Relaxed structures from a DFT study of Te on Sb's site at the Sb core of the 90° Shockley partial in GaSb (F-43m)

They can include metastable forms and reference structures, such as a clean host or a free molecule. Learned potentials proposed many of the starting structures, and made any amorphous part.

The defect in the dipole's cell (Ga288Sb287Te, charge -3), relaxed in r2SCAN:
576
Lattice="21.2393 -21.3152 0.0118 23.7565 21.3152 -0.032 0 0 17.3492" pbc="T T T"
Sb 22.124 -18.212 0.014
Ga 24.595 -17.316 0.012
Sb 24.487 -14.661 0.008
Ga 19.492 -13.747 0.009
Ga 26.95 -13.73 0.001
Sb 11.882 -11.107 0.01
Sb 19.446 -11.083 0.007
Sb 26.904 -11.094 -0.001
Ga 21.952 -10.205 0.005
Sb 21.973 -7.546 0.008
Ga 31.873 -6.766 0.011
Ga 24.478 -6.66 0.003
Ga 9.3 -6.629 0.012
Ga 16.975 -6.642 -0.001
Sb 31.915 -4.152 0.001
Sb 9.207 -3.962 0.017
Sb 17.094 -3.98 -0.004
Sb 24.581 -4.003 0.005
Sb 39.172 -4.032 -0.008
Ga 4.148 -3.111 0.015
Ga 19.645 -3.102 0.006
Ga 27.09 -3.115 -0.005
Ga 34.346 -3.145 0.032
Sb 33.908 -0.554 0.038
Sb 20.003 -0.455 0.009
Sb 27.453 -0.476 -0.009
Ga 1.257 0.446 0.042
Ga 22.524 0.455 0.007
Sb 30.529 2.993 0.01
Sb 22.863 3.103 0.004
Sb 38.369 3.105 -0.021
Sb 15.518 3.241 0
Ga 33.184 3.79 0.03
Ga 25.4 3.991 0.009
Ga 17.995 4.069 0.001
Sb 33.131 6.519 0.002
Sb 18.065 6.702 -0.002
Sb 25.513 6.653 0
Ga 28.045 7.516 0.006
Ga 35.64 7.508 -0.015
Ga 20.551 7.579 -0.007
Sb 20.57 10.226 -0.01
Sb 28.071 10.187 -0.006
Ga 15.606 11.071 -0.003
Ga 23.061 11.112 -0.012
Ga 30.59 11.072 0
Sb 15.57 13.704 0.013
Sb 30.556 13.747 -0.013
Sb 23.018 13.767 -0.017
Ga 18.029 14.636 -0.017
Ga 25.514 14.651 -0.017
Sb 25.409 17.308 -0.022
Ga 20.384 18.203 -0.024
Sb 3.794 -0.452 0.104
Ga 8.602 0.428 0.079
Ga 14.934 0.685 0.346
Ga 12.651 0.671 1.345
Sb 13.218 -3.862 2.002
Sb 11.878 3.164 2.025
Sb 30.629 -11.084 2.143
Ga 13.166 -6.552 2.092
Ga 15.845 -3.043 2.143
Sb 37.644 -0.474 2.112
Ga 42.533 0.472 2.144
Ga 7.035 4.058 2.122
Ga 14.289 4.158 2.132
Sb 36.956 6.644 2.15
Ga 9.421 7.605 2.096
Sb 21.644 17.3 2.142
Ga 24.116 18.193 2.143
Sb 18.389 -18.19 2.179
Ga 20.875 -17.299 2.183
Sb 20.754 -14.644 2.177
Sb 28.195 -14.618 2.153
Ga 23.243 -13.763 2.174
Ga 15.706 -13.747 2.177
Sb 15.674 -11.072 2.168
Sb 23.192 -11.109 2.172
Ga 33.128 -10.252 2.161
Ga 10.624 -10.177 2.184
Ga 18.19 -10.185 2.18
Ga 25.678 -10.216 2.173
Sb 25.686 -7.571 2.174
Sb 33.106 -7.63 2.171
Sb 10.63 -7.475 2.174
Sb 18.213 -7.517 2.187
Ga 28.178 -6.705 2.165
Ga 35.57 -6.715 2.183
Ga 20.739 -6.647 2.181
Sb 28.222 -4.064 2.172
Sb 35.512 -4.087 2.2
Sb 5.455 -3.979 2.192
Sb 20.856 -3.986 2.19
Ga 30.717 -3.273 2.171
Ga 23.385 -3.091 2.182
Ga 37.938 -3.124 2.159
Ga 7.96 -3.025 2.23
Te 31.106 -0.636 2.18
Sb 16.399 -0.428 2.241
Sb 23.707 -0.442 2.191
Ga 26.263 0.447 2.179
Ga 18.889 0.452 2.204
Sb 34.563 2.949 2.188
Sb 4.601 3.099 2.171
Sb 19.15 3.108 2.171
Sb 26.658 3.09 2.169
Ga 29.255 3.913 2.177
Ga 21.65 4.005 2.172
Ga 37.04 3.971 2.157
Sb 29.319 6.599 2.162
Sb 21.766 6.663 2.162
Sb 14.353 6.768 2.163
Ga 31.873 7.453 2.174
Ga 16.846 7.583 2.165
Ga 24.272 7.555 2.164
Sb 16.848 10.216 2.167
Sb 24.307 10.216 2.158
Sb 31.879 10.162 2.159
Ga 19.325 11.11 2.157
Ga 26.817 11.101 2.159
Sb 19.278 13.756 2.151
Sb 26.787 13.767 2.155
Ga 21.756 14.649 2.15
Ga 29.296 14.668 2.159
Sb 23.794 20.855 2.155
Ga 35.078 0.278 2.253
Ga 5.095 0.455 2.257
Sb 7.684 -0.359 2.419
Sb 12.663 -0.379 3.872
Ga 12.071 -2.975 4.225
Ga 10.675 4.117 4.224
Sb 10.661 6.745 4.248
Sb 24.487 -14.656 4.344
Sb 16.993 -14.638 4.344
Ga 19.495 -13.753 4.348
Ga 26.963 -13.76 4.337
Sb 11.882 -11.117 4.347
Sb 19.451 -11.092 4.343
Sb 26.911 -11.114 4.337
Ga 14.391 -10.162 4.327
Ga 21.955 -10.211 4.343
Ga 29.392 -10.229 4.32
Sb 21.981 -7.553 4.344
Sb 29.384 -7.599 4.335
Sb 14.402 -7.466 4.301
Ga 31.872 -6.758 4.332
Ga 24.482 -6.656 4.344
Sb 24.593 -4.003 4.347
Sb 39.188 -4.027 4.32
Ga 4.112 -3.123 4.348
Sb 41.364 -0.444 4.316
Ga 1.25 0.453 4.34
Ga 38.847 0.459 4.257
Sb 30.512 2.969 4.333
Sb 15.437 3.107 4.275
Sb 22.871 3.105 4.337
Sb 38.37 3.103 4.323
Sb 8.21 3.229 4.325
Ga 17.925 3.993 4.332
Ga 25.411 3.994 4.333
Ga 40.862 4.016 4.322
Sb 33.132 6.493 4.34
Sb 18.037 6.648 4.329
Sb 25.525 6.66 4.326
Ga 20.528 7.544 4.329
Ga 28.059 7.533 4.318
Ga 35.639 7.493 4.322
Ga 13.133 7.615 4.331
Sb 13.121 10.236 4.332
Sb 20.556 10.198 4.322
Sb 28.096 10.212 4.319
Ga 15.61 11.093 4.33
Ga 23.047 11.094 4.326
Ga 30.622 11.116 4.317
Sb 15.575 13.724 4.332
Sb 23.006 13.751 4.32
Sb 30.622 13.811 4.317
Ga 18.038 14.643 4.319
Ga 25.499 14.636 4.32
Sb 25.383 17.293 4.315
Ga 20.4 18.208 4.312
Sb 22.131 -18.206 4.353
Ga 24.605 -17.307 4.353
Ga 16.947 -6.606 4.354
Ga 9.384 -6.51 4.352
Sb 31.897 -4.144 4.354
Sb 17.03 -3.933 4.365
Sb 9.408 -3.797 4.357
Ga 19.603 -3.083 4.354
Ga 27.1 -3.113 4.359
Ga 34.327 -3.147 4.367
Sb 3.762 -0.462 4.354
Sb 27.438 -0.474 4.351
Sb 19.954 -0.435 4.431
Ga 15.147 0.434 4.391
Ga 22.495 0.457 4.376
Ga 33.173 3.752 4.352
Sb 33.897 -0.557 4.463
Ga 29.996 0.314 4.476
Ga 8.796 0.663 4.694
Ga 11.076 0.658 5.698
Sb 37.721 -0.467 6.436
Sb 11.825 3.147 6.371
Ga 9.432 7.586 6.438
Sb 18.381 -18.202 6.528
Ga 20.869 -17.307 6.527
Sb 20.752 -14.648 6.521
Sb 28.193 -14.611 6.521
Ga 15.699 -13.755 6.507
Ga 23.244 -13.763 6.517
Sb 15.669 -11.08 6.492
Sb 23.195 -11.106 6.514
Sb 30.634 -11.094 6.482
Ga 10.621 -10.183 6.512
Ga 18.188 -10.2 6.508
Ga 25.683 -10.206 6.503
Ga 33.118 -10.223 6.506
Sb 25.7 -7.557 6.512
Sb 33.104 -7.601 6.508
Sb 10.628 -7.483 6.517
Sb 18.217 -7.537 6.504
Ga 20.739 -6.658 6.509
Ga 28.194 -6.674 6.505
Ga 35.584 -6.733 6.516
Ga 13.159 -6.557 6.491
Sb 35.535 -4.11 6.511
Sb 5.428 -4.015 6.504
Sb 20.856 -4.001 6.507
Sb 28.284 -4.033 6.522
Sb 13.206 -3.864 6.481
Ga 7.919 -3.055 6.504
Ga 23.382 -3.103 6.513
Ga 30.756 -3.109 6.5
Ga 37.952 -3.125 6.481
Sb 23.719 -0.455 6.515
Ga 26.232 0.453 6.502
Ga 42.554 0.46 6.494
Sb 4.6 3.111 6.512
Sb 19.125 3.098 6.507
Sb 26.644 3.095 6.498
Ga 29.23 3.939 6.476
Ga 14.31 4.016 6.461
Ga 21.641 3.99 6.501
Ga 37.033 3.953 6.506
Ga 7.044 4.069 6.521
Sb 29.304 6.617 6.483
Sb 36.951 6.631 6.491
Sb 14.335 6.665 6.478
Sb 21.76 6.653 6.498
Ga 24.271 7.54 6.494
Ga 31.851 7.478 6.478
Ga 16.818 7.551 6.492
Sb 16.836 10.194 6.494
Sb 24.302 10.201 6.491
Sb 31.87 10.177 6.484
Ga 19.32 11.087 6.488
Ga 26.813 11.08 6.488
Sb 19.282 13.734 6.479
Sb 26.775 13.745 6.485
Ga 21.756 14.645 6.489
Ga 29.281 14.638 6.48
Sb 21.652 17.3 6.483
Ga 24.125 18.199 6.491
Sb 23.847 20.867 6.505
Ga 15.796 -3.003 6.558
Sb 31.374 -0.56 6.555
Sb 7.341 -0.437 6.611
Ga 35.165 0.346 6.587
Ga 4.861 0.447 6.561
Ga 18.656 0.458 6.593
Sb 34.531 2.979 6.566
Sb 16.055 -0.342 6.743
Sb 11.073 -0.41 8.204
Ga 29.919 0.369 8.545
Sb 14.433 -7.523 8.637
Sb 39.188 -4.07 8.635
Ga 11.702 -3.006 8.551
Ga 38.85 0.392 8.638
Ga 10.69 4.094 8.557
Sb 10.652 6.721 8.604
Ga 13.135 7.574 8.64
Sb 13.123 10.2 8.644
Ga 18.039 14.608 8.645
Sb 22.134 -18.212 8.696
Ga 24.603 -17.311 8.691
Sb 24.495 -14.654 8.685
Sb 16.973 -14.648 8.683
Ga 19.479 -13.757 8.688
Ga 26.958 -13.718 8.677
Sb 11.875 -11.117 8.685
Sb 19.439 -11.093 8.684
Sb 26.918 -11.079 8.674
Ga 14.395 -10.204 8.664
Ga 21.946 -10.209 8.681
Ga 29.407 -10.206 8.651
Sb 21.969 -7.551 8.685
Sb 29.415 -7.568 8.667
Ga 24.474 -6.658 8.681
Ga 31.907 -6.71 8.681
Ga 9.298 -6.628 8.685
Ga 16.969 -6.647 8.676
Sb 31.925 -4.079 8.67
Sb 9.206 -3.962 8.69
Sb 17.089 -3.985 8.672
Sb 24.582 -4.003 8.687
Ga 34.416 -3.273 8.744
Ga 4.149 -3.116 8.692
Ga 19.639 -3.105 8.682
Ga 27.088 -3.103 8.676
Sb 19.998 -0.457 8.681
Sb 27.38 -0.459 8.682
Sb 41.367 -0.464 8.662
Ga 1.271 0.446 8.736
Ga 22.517 0.456 8.674
Sb 30.439 3.018 8.657
Sb 38.35 3.042 8.667
Sb 8.274 3.108 8.658
Sb 22.865 3.103 8.673
Sb 15.521 3.24 8.673
Ga 33.058 3.845 8.664
Ga 25.404 3.99 8.67
Ga 40.837 4.004 8.667
Ga 17.998 4.071 8.673
Sb 33.096 6.554 8.656
Sb 18.066 6.706 8.666
Sb 25.514 6.651 8.667
Ga 28.048 7.512 8.66
Ga 35.622 7.493 8.653
Ga 20.555 7.577 8.666
Sb 20.57 10.225 8.663
Sb 28.071 10.183 8.66
Ga 15.607 11.072 8.664
Ga 23.064 11.106 8.661
Ga 30.59 11.066 8.658
Sb 15.571 13.704 8.675
Sb 30.556 13.743 8.655
Sb 23.019 13.761 8.658
Ga 25.516 14.643 8.659
Sb 25.411 17.301 8.656
Ga 20.392 18.188 8.651
Sb 3.802 -0.456 8.788
Ga 8.602 0.428 8.753
Sb 34.832 -0.682 9.047
Ga 14.939 0.683 9.018
Ga 12.654 0.67 10.017
Sb 37.458 -0.604 10.644
Sb 13.217 -3.861 10.676
Sb 11.881 3.162 10.698
Sb 28.195 -14.622 10.827
Ga 15.649 -13.809 10.849
Ga 23.245 -13.758 10.848
Sb 15.644 -11.116 10.842
Sb 23.199 -11.102 10.845
Sb 30.626 -11.094 10.815
Ga 33.125 -10.274 10.827
Ga 25.687 -10.2 10.846
Sb 33.107 -7.655 10.831
Sb 25.707 -7.551 10.845
Sb 10.629 -7.474 10.847
Ga 28.202 -6.664 10.834
Ga 13.164 -6.552 10.765
Sb 28.293 -4.014 10.837
Ga 37.982 -3.19 10.809
Ga 30.794 -3.141 10.848
Ga 15.844 -3.043 10.818
Sb 30.996 -0.483 10.791
Ga 42.522 0.456 10.835
Sb 4.606 3.096 10.847
Sb 19.154 3.111 10.844
Sb 26.636 3.096 10.846
Ga 36.929 3.829 10.818
Ga 29.221 3.946 10.841
Ga 21.657 4.005 10.848
Ga 7.037 4.055 10.797
Ga 14.292 4.157 10.805
Sb 36.882 6.548 10.819
Sb 29.301 6.623 10.84
Sb 21.769 6.664 10.838
Sb 14.355 6.766 10.834
Ga 31.85 7.479 10.841
Ga 9.42 7.597 10.769
Ga 16.848 7.581 10.837
Ga 24.278 7.551 10.839
Sb 16.848 10.213 10.837
Sb 24.308 10.212 10.834
Sb 31.871 10.179 10.832
Ga 19.327 11.105 10.833
Ga 26.821 11.09 10.833
Sb 19.277 13.75 10.828
Sb 26.789 13.758 10.831
Ga 21.756 14.639 10.827
Ga 29.299 14.659 10.833
Sb 21.644 17.29 10.82
Ga 24.116 18.187 10.821
Sb 23.789 20.848 10.841
Sb 18.393 -18.204 10.853
Ga 20.877 -17.301 10.859
Sb 20.754 -14.646 10.851
Ga 10.62 -10.174 10.855
Ga 18.166 -10.214 10.854
Sb 18.198 -7.539 10.862
Ga 35.584 -6.804 10.887
Ga 20.724 -6.66 10.855
Sb 35.563 -4.19 10.918
Sb 5.458 -3.986 10.868
Sb 20.843 -3.996 10.866
Ga 23.369 -3.096 10.855
Ga 7.96 -3.028 10.905
Sb 16.402 -0.427 10.917
Sb 23.664 -0.443 10.876
Ga 5.103 0.452 10.937
Ga 18.893 0.454 10.879
Ga 26.203 0.456 10.856
Sb 34.278 2.978 10.88
Ga 33.495 0.404 11.026
Sb 7.69 -0.362 11.095
Sb 12.665 -0.378 12.546
Ga 12.071 -2.974 12.899
Ga 38.672 0.415 12.879
Ga 10.676 4.111 12.898
Sb 10.661 6.738 12.922
Sb 22.137 -18.21 13.024
Ga 24.609 -17.309 13.025
Sb 16.972 -14.66 13.012
Sb 24.486 -14.658 13.016
Ga 19.479 -13.766 13.016
Ga 26.962 -13.764 13.01
Sb 11.878 -11.115 13.017
Sb 19.443 -11.103 13.015
Sb 26.908 -11.119 13.008
Ga 14.387 -10.165 12.998
Ga 21.95 -10.216 13.013
Ga 29.388 -10.241 12.991
Sb 21.979 -7.557 13.014
Sb 29.377 -7.611 13.001
Sb 14.4 -7.469 12.974
Ga 31.874 -6.815 12.995
Ga 24.481 -6.655 13.01
Ga 16.943 -6.609 13.027
Ga 9.384 -6.51 13.027
Sb 31.882 -4.203 12.996
Sb 24.597 -4.001 13.012
Sb 39.185 -4.038 13.008
Sb 17.026 -3.935 13.04
Sb 9.409 -3.798 13.032
Ga 4.113 -3.129 13.023
Ga 19.597 -3.084 13.029
Ga 27.104 -3.103 13.005
Sb 3.764 -0.466 13.03
Sb 27.403 -0.455 13.024
Sb 41.258 -0.459 12.953
Ga 1.252 0.448 13.016
Ga 29.939 0.387 13.032
Sb 30.45 3.03 13.035
Sb 15.439 3.108 12.95
Sb 22.872 3.106 13.02
Sb 38.326 3.073 12.976
Sb 8.212 3.226 13
Ga 17.928 3.993 13.007
Ga 25.411 3.998 13.018
Ga 40.837 3.991 12.974
Sb 18.038 6.649 13.004
Sb 33.098 6.571 13.038
Sb 25.524 6.663 13.01
Ga 20.529 7.546 13.006
Ga 28.06 7.533 13.014
Ga 35.63 7.496 12.992
Ga 13.133 7.607 13.004
Sb 13.12 10.225 13.003
Sb 20.554 10.201 13.002
Sb 28.095 10.211 13.005
Ga 15.616 11.058 13.017
Ga 23.048 11.092 13.003
Ga 30.62 11.114 13.002
Sb 15.586 13.681 13.037
Sb 23.005 13.748 12.998
Sb 30.622 13.81 12.996
Ga 18.037 14.632 13.001
Ga 25.5 14.63 12.995
Sb 25.384 17.288 12.992
Ga 20.393 18.204 12.984
Ga 34.32 -3.281 13.07
Sb 19.945 -0.434 13.115
Ga 15.149 0.435 13.067
Ga 22.484 0.459 13.067
Ga 33.071 3.873 13.069
Sb 33.906 -0.688 13.406
Ga 8.8 0.66 13.369
Ga 11.078 0.657 14.374
Sb 11.826 3.146 15.047
Sb 31.271 -0.657 15.073
Sb 37.676 -0.492 15.136
Ga 42.5 0.453 15.132
Ga 14.309 4.017 15.137
Ga 9.43 7.578 15.11
Sb 18.375 -18.203 15.181
Ga 20.866 -17.311 15.188
Sb 20.748 -14.652 15.188
Sb 28.191 -14.615 15.194
Ga 23.24 -13.767 15.187
Ga 15.707 -13.746 15.178
Sb 15.674 -11.073 15.163
Sb 23.19 -11.109 15.185
Sb 30.629 -11.104 15.155
Ga 10.623 -10.181 15.189
Ga 18.192 -10.196 15.181
Ga 25.679 -10.214 15.175
Ga 33.117 -10.242 15.18
Sb 25.693 -7.564 15.179
Sb 33.095 -7.624 15.187
Sb 10.628 -7.481 15.192
Sb 18.221 -7.533 15.176
Ga 35.576 -6.764 15.207
Ga 20.743 -6.656 15.181
Ga 28.187 -6.691 15.172
Ga 13.16 -6.556 15.164
Sb 35.519 -4.142 15.237
Sb 5.429 -4.016 15.181
Sb 20.86 -3.999 15.178
Sb 28.258 -4.047 15.176
Sb 13.205 -3.863 15.156
Ga 30.76 -3.248 15.167
Ga 37.928 -3.152 15.171
Ga 7.92 -3.056 15.179
Ga 23.386 -3.1 15.179
Ga 15.796 -3.001 15.233
Sb 23.727 -0.453 15.201
Ga 4.864 0.446 15.233
Ga 26.243 0.458 15.196
Sb 34.548 3.02 15.185
Sb 4.6 3.108 15.185
Sb 19.124 3.099 15.185
Sb 26.643 3.1 15.194
Ga 29.228 3.938 15.213
Ga 21.64 3.992 15.181
Ga 37.044 3.987 15.163
Ga 7.044 4.065 15.194
Sb 29.305 6.618 15.191
Sb 14.334 6.666 15.156
Sb 21.759 6.655 15.176
Sb 36.957 6.656 15.16
Ga 16.821 7.541 15.172
Ga 24.269 7.542 15.177
Ga 31.848 7.493 15.205
Sb 16.84 10.182 15.183
Sb 24.302 10.203 15.171
Sb 31.869 10.187 15.179
Ga 19.318 11.094 15.17
Ga 26.813 11.083 15.171
Sb 19.277 13.744 15.169
Sb 26.775 13.746 15.163
Ga 29.282 14.638 15.158
Ga 21.753 14.651 15.164
Sb 21.646 17.308 15.159
Ga 24.122 18.202 15.161
Sb 23.813 20.866 15.16
Sb 7.343 -0.439 15.286
Ga 18.651 0.459 15.274
Sb 16.051 -0.34 15.421
Ga 35.217 0.42 15.367
Sb 11.073 -0.411 16.88
Ga 11.702 -3.006 17.227
Ga 10.688 4.096 17.233
Ga 14.404 -10.195 17.337
Ga 29.393 -10.23 17.324
Sb 29.384 -7.599 17.34
Sb 14.438 -7.515 17.31
Sb 41.348 -0.449 17.325
Ga 30.029 0.342 17.267
Ga 38.837 0.46 17.307
Sb 8.273 3.109 17.333
Ga 40.861 4.023 17.324
Sb 10.65 6.723 17.28
Ga 13.133 7.577 17.319
Sb 13.12 10.204 17.327
Sb 16.989 -14.629 17.353
